DFT results

Crystal, System, Functional, Remark, Result
amorphous Al2O3 on amorphous In3GaZn2O8, "O vacancy (charge +2; 1.2 Å into the amorphous Al2O3 from the interface; nearest its centre are Al at 2.2 Å, O at 2.2 Å and O at 2.6 Å) in a stack", PBEsol on HSE06 geometries, atoms' shifts narrowly missed their lab check; one small model of the interface; includes a wider rearrangement of the stack, defect-induced initial-state In 3d core-level shift for one atom 3.4 Å from the defect center 0.01 eV; defect-induced initial-state O 1s core-level shift for one atom 3.4 Å from the defect center 0.11 eV; defect-induced initial-state Al 2p core-level shift for one atom 3.5 Å from the defect center 0.40 eV; defect-induced initial-state Ga 2p core-level shift for one atom 3.6 Å from the defect center 0.30 eV; defect-induced initial-state Al 2p core-level shift for one atom 3.7 Å from the defect center -0.09 eV
"protolysis of CpRh(CO)2 by CH3CH2OH in the gas phase, giving Rh(CH3CH2O)(CO)2 and cyclopentadiene", -, transition-state theory with Eckart tunneling on PBE0-D3(BJ)//ωB97X-D3(BJ), the same calculation in ωB97M-V missed its lab check on rates, log10 k_HPL at 100 °C (k in cm³/molecule/s) -30.3; log10 k_HPL at 200 °C (k in cm³/molecule/s) -26.2; log10 k_HPL at 300 °C (k in cm³/molecule/s) -24.1; log10 k_HPL at 400 °C (k in cm³/molecule/s) -22.7